Calculated properties

| Compound | Symmetry | Method | Result |
|---|---|---|---|
| CoNi₃Ge₄ | Pm, no. 6 | DFT (PBEsol) | net spin moment 0.00 μ_B/atom |
| Ga₇Al₂₄CrN₃₂(1 0 0) slab | Cm, no. 8 | r2SCAN meta-GGA | surface energy per unit area 2.12 J/m2 |